DFT results

UOS (uranium(IV) oxysulfide) [No. 129], (1 0 0) surface plane, 5.6 Å slab
functional: DFT (PBEsol)
magnetic moment: 0.66 μB/atom

TiAlIr2Co8 [No. 115]
functional: DFT (r2SCAN)
remark: doubtful
magnetic moment: 1.21 μB/atom